Ag₃AsBr₆ in #12 / r²SCAN / density ρ 5.37 g/cm^3 / E_hull (compound itself excluded from the hull) 40 meV/atom / atomisation energy per atom 2.38 eV atom⁻¹
YPd2Sb in Fm-3m / r²SCAN / planar-surface αs 49 % / plasmonic FOM (−Re ε/Im ε) at 633 nm 0.19 / optical reflectivity at a wavelength of 633 nm 62 % / visible light transmittance of a film 10 nm thick 32 %
magnesium monosulfide in #216 / HSE06 / calculated smallest direct gap 4.57 eV
ScTi₂N₃ in #194 / r²SCAN / volume 10.1 Å3/atom
ditantalum pentoxide in #141 / PBEsol (remark: without LO-TO splitting) / top zone-centre optical mode 980 1/cm
Cs₃Nb(O₂)₄ in #121 / r2SCAN, for one domain at 0 K / magnitude of d33 along [001] 0.0 pC/N
Tb5O4I3Cl4 in P3 / r2SCAN+rVV10 (remark: 4f moments left out) / net magnetic moment μ 0.00 μB per atom
Li₂MgSnS₄ in #82 / r²SCAN / density ρ 2.66 g/cm^3 / E_hull (compound itself excluded from the hull) -10 meV/atom / atomisation energy per atom 3.71 eV atom⁻¹
NaBeSnF₇ in #14 / r2SCAN+rVV10 / volume 16.3 Å3/atom
Ba₂TaN₃ in #15 / r²SCAN / calculated smallest direct gap 2.40 eV
LuHCl in R-3m / r2SCAN+rVV10, for the best-conducting or the mean polarisation (remark: above a zero of ε1 at 0.48 eV that is too damped to count) / lowest plasmon energy for the most conductive or the average polarisation 3.99 eV
Li₂CuAlAs₂ in #115, gap: HSE06, wavelength: 589, thickness: 500 / r2SCAN with independent particles and HSE06's gap, at long wavelengths / independent-particle refractive index in the long-wavelength limit 3.16 / long-wavelength birefringence in the independent-particle approximation 0.031